GGA-PBEsol predicts that monoclinic InAg7O4 (C2/m) (+0.75% biaxial strain in the (001) plane) has a cell length a of 7.326 angstrom, a b of 6.301 angstrom, a unit-cell parameter c of 9.470 angstrom, a density ρ of 7.305 g/cm^3, a mean distance to the closest neighbouring atom of 2.080 angstrom and a shortest O–neighbor distance in the first coordination shell of 2.056 angstrom.

GGA-PBEsol gives monoclinic Fe3NiP4 (Pm) a cell length a of 5.002 angstrom, a b of 3.223 angstrom, a unit-cell parameter c of 5.589 angstrom, a density ρ of 6.451 g/cm^3, a mean distance to the closest neighbouring atom of 2.205 angstrom and an angle between the a and c axes of the conventional cell of 90.30 deg.